Simulation summary

Q: What does r2SCAN give for the (101) surface of CaLa2Pt2 (P4/mbm, tetragonal) (t_film = 14.4 Å)?
A: The density of electronic states g(E) within roughly 0.2 eV on either side of the Fermi level is 0.846 states/eV per atom.

Q: What does r2SCAN give for NaAcPb2Se4 (I-4m2, tetragonal)?
A: The enthalpy of formation is -1.3 eV per atom.

Task: estimate the PET-MAD-S 1.6 (machine-learned potential) result for LiTlZnSe2 (C2/m, monoclinic).
Answer: enthalpy of formation -0.9 eV per atom

Task: estimate the r2SCAN result for Hf2NbIr9 (P-3m1, trigonal).
Answer: density of electronic states g(E) within roughly 0.4 eV on either side of the Fermi level 0.541 states/eV per atom, G_VRH 188.9 GPa, Young's modulus (Voigt–Reuss–Hill average) 471.8 GPa, energy relative to the composition-weighted average of NbIr3 and HfIr3 in their Pm-3m forms -13.77 meV/atom, VRH Poisson's ratio 0.249 and longitudinal sound velocity vl (polycrystalline) 5.326 km/s